First-principles data

Task: estimate the HSE06 on r²SCAN geometries result for an In atom (bonded to 5 O; 3.97 Å from the defect) at an O vacancy (charge +2; the missing O was bonded to 1 In, 1 Ga and 1 Zn; nearest metals Ga at 2.2 Å, In at 2.3 Å, Zn at 2.3 Å, Zn at 2.7 Å and Zn at 3.2 Å) in a-InGaZnO4 obtained at a quenching rate of 3 K ps⁻¹ (remark: such values missed their lab check, which had only other elements; a learned potential made the glass).
Answer: C_Q (e²qQ/h) of ¹¹⁵In -166 MHz

Task: estimate the HSE06 on r²SCAN geometries result for an In atom (bonded to 5 O; to 4 O without the defect; 3.08 Å from the defect) at an O vacancy holding one H (charge +1; as H on metal; the missing O was bonded to 3 In; nearest metals In at 1.6 Å, In at 2.2 Å, In at 2.4 Å, In at 3.1 Å and In at 3.8 Å) in amorphous In2O3 (remark: such values missed their lab check, which had only other elements; a learned potential made the glass; includes a lasting rearrangement of the glass).
Answer: C_Q (e²qQ/h) of ¹¹⁵In 166 MHz